Calculated properties

According to rVV10, Sc2Se2Te (No. 166) has a formation enthalpy of -1.46 eV/atom. According to DFT (PBEsol), cubic HfO2 (Fm-3m) has a formation enthalpy of -3.68 eV/atom. Experimentally, HfO2 (phase not stated) has a formation enthalpy of -1147.7 kJ/mol. At the DFT (PBE) level, In5P4As (I-4) shows a formation enthalpy of -0.26 eV/atom. At the DFT (r2SCAN) level, ScIn2AlO6 (No. 187) shows a formation enthalpy of -2.64 eV/atom. At the DFT-LDA level, Na2SnO3 (No. 63) (remark: doubtful: it includes the strain energy of another functional's geometry) shows a formation enthalpy of -1.84 eV/atom. Measurements on Na2SnO3 (phase not stated) find a formation enthalpy of -276 kcal/mol (298 K). According to DFT (r2SCAN), RuNi3Ge4 (No. 6) (remark: doubtful: it includes the strain energy of another functional's geometry) has a formation enthalpy of -0.28 eV/atom. At the MACE-MPA-0 (machine-learned potential) level, Ti3Nb3C4 (No. 156) shows a formation enthalpy of -0.56 eV/atom. At the PET-MAD-S 1.6 (machine-learned potential) level, rock-salt HgTe (Fm-3m) shows a formation enthalpy of -0.06 eV/atom. As measured, HgTe (F-43m) has a formation enthalpy of -7.6 kcal/mol (298 K).